DFT results

1. hydroxylated monoclinic HfO2(001), with 7.6 bridging OH per nm², N atom (in C11H24N3Zr; bonded to 2 C and Zr) of reacted ZrCp(NMe2)3 (turned into C11H24N3Zr (with H from the slab, on Hf and O)), coverage 0.95 per nm²: HSE06 ΔSCF on r2SCAN+rVV10 geometries (remark: its lab check passed, but had no case like this; other products may be lower) N 1s binding energy (referenced to the vacuum level of the adsorbate-free surface, calibrated to one measured line) 402.64 eV
2. bare β-Si3N4(0001), surface N atom (bonded to 2 Si, and to C of the adsorbate; 0.2 Å below the adsorbate-free surface's top heavy atom) beside intact adsorbed HCOOH, coverage 0.67 per nm²: r2SCAN ΔSCF on r2SCAN+rVV10 geometries (remark: its lab check passed, but had no case like this; the surface is metastable, as it has a lower form; at best metastable, as a reacted form is lower) N 1s binding energy (referenced to the vacuum level of the adsorbate-free surface, calibrated to one measured line) 403.89 eV, binding energy offset of the nitrogen 1s photoemission peak from the substrate's own peak 1.26 eV, N 1s BE shift from the substrate line (initial-state part only) 1.23 eV, ΔBE_final(N 1s) vs. substrate peak 0.03 eV
3. bare (100) face of TiN, N atom (bonded to 2 C and Sn; N-C 1.44 Å, N-Sn 2.02 Å) of intact adsorbed Sn(NMe2)4, 0.86 nm⁻² coverage: r2SCAN ΔSCF on r2SCAN+rVV10 geometries (remark: its lab check passed, but had no case like this; at best metastable, as a reacted form is lower; the hole is probably overscreened in this small cell; a charge-transfer final state, so the main line may lie higher) BE(N 1s) relative to the Fermi edge with single-line experimental calibration 399.54 eV, binding energy offset of the nitrogen 1s photoemission peak from the substrate's own peak 2.33 eV, ΔBE_final(N 1s) vs. substrate peak 1.59 eV
4. amorphous HfO2 layer between (001)-oriented TiN electrodes with an additional 5.2 oxygen atoms per square nanometre, N atom (bonded to 5 Ti at 2.06 to 2.10 Å; 3.0 Å from the defect's centre; 4.3 Å into the electrode from the electrode's other outer plane) at an N vacancy (4.3 Å into the electrode from the electrode's outer plane) in a stack: r2SCAN ΔSCF (remark: atoms' shifts narrowly missed their lab check; one small model of the interface; the stack has a lower, rebuilt form; includes a wider rearrangement of the stack) N 1s XPS peak position in binding energy (EF = 0, calibrated to one measured peak) 396.65 eV, N 1s XPS chemical shift from the mean line of the electrode interior in the defect-free stack -0.64 eV
5. bare (10-10) face of AlN, surface N atom (bonded to 3 Al, and to Si of the adsorbate; 0.2 Å above the adsorbate-free surface's top heavy atom) beside reacted SiH2I2 (split into H2ISi (on Al and N) and I (on Al)), 1.08 nm⁻² coverage: HSE06 ΔSCF on r2SCAN+rVV10 geometries (remark: its lab check passed, but had no case like this; other products may be lower) N 1s binding energy (referenced to the vacuum level of the adsorbate-free surface, calibrated to one measured line) 402.37 eV, binding energy offset of the nitrogen 1s photoemission peak from the substrate's own peak 1.25 eV
6. amorphous HfO2 film on amorphous InGa3Zn2O8, added N atom (bonded to 3 Hf at 2.01 to 2.09 Å; 1.0 Å into the amorphous HfO2 from the interface) at an O vacancy with added N (charge -1; 1.0 Å into the amorphous HfO2 from the interface) in a stack: r2SCAN ΔSCF on HSE06 geometries (remark: atoms' shifts narrowly missed their lab check; one small model of the interface) core-level N 1s binding energy (on a scale that puts the mean O 1s line of the amorphous HfO2 at 531 eV, calibrated to one measured line of each element) 396.06 eV
7. W(110)-(2×1) with 0.5 ML of O in threefold hollow sites, N atom (in H3N2; bonded to 2 H and N, and to W of the surface) of the adsorbed product of the step N2H4 → NHNH2* + H* (N2H4 dissociates at a bond to H), 0.88 nm⁻² coverage: r2SCAN ΔSCF on r2SCAN+rVV10 geometries (remark: its lab check passed, but had no case like this; the product may have lower forms) BE(N 1s) relative to the Fermi edge with single-line experimental calibration 400.80 eV
8. pristine Cu(111), N atom (bonded to C and Mo, and to Cu of the surface) of intact adsorbed Mo(NtBu)2(NMe2)2, 0.67 nm⁻² coverage: r2SCAN ΔSCF on r2SCAN+rVV10 geometries (remark: its lab check passed, but had no case like this) BE(N 1s) relative to the Fermi edge with single-line experimental calibration 397.55 eV
9. hydroxylated α-Al2O3(0001), with 15.3 bridging OH per nm², N atom (in C12H29N3Ta; bonded to C and Ta) of the adsorbed product of the step O-H* + Ta(NtBu)(NEt2)3 → O-Ta(NtBu)(NEt2)2* + HNEt2, coverage 0.73 per nm²: PBEsol ΔSCF on r2SCAN+rVV10 geometries (remark: its lab check passed, but had no case like this; the product may have lower forms) N 1s binding energy (referenced to the vacuum level of the adsorbate-free surface, calibrated to one measured line) 400.54 eV
10. bare (10-10) face of GaN, surface N atom (bonded to 3 Ga, and to Mo of the adsorbate; 0.1 Å above the adsorbate-free surface's top heavy atom) beside intact adsorbed MoF6, 1.01 nm⁻² coverage: HSE06 ΔSCF on r2SCAN+rVV10 geometries (remark: its lab check passed, but had no case like this; less sure, as electrons probably drifted into a level that the hole pulls down) N 1s binding energy (referenced to the vacuum level of the adsorbate-free surface, calibrated to one measured line) 402.94 eV, binding energy offset of the nitrogen 1s photoemission peak from the substrate's own peak 1.15 eV
11. bare Ti(0001), N atom (in NH2; bonded to 2 H, and to 3 Ti of the surface) of the adsorbed product of the step NH3 → NH2* + H* (NH3 dissociates at a bond to H), coverage 0.84 per nm²: r2SCAN ΔSCF on r2SCAN+rVV10 geometries (remark: its lab check passed, but had no case like this; the product may have lower forms) BE(N 1s) relative to the Fermi edge with single-line experimental calibration 398.49 eV
12. (2×1)-reconstructed Si(100) surface with each dimer atom capped by one F, N atom (bonded to 2 C and Hf; N-C 1.45 Å, N-Hf 2.06 Å) of intact adsorbed HfCp(NMe2)3, 0.85 nm⁻² coverage: r2SCAN ΔSCF on r2SCAN+rVV10 geometries (remark: its lab check passed, but had no case like this; partly dissociated, with a bond stretched by over 18%; at best metastable, as a reacted form is lower) N 1s binding energy (referenced to the vacuum level of the adsorbate-free surface, calibrated to one measured line) 403.48 eV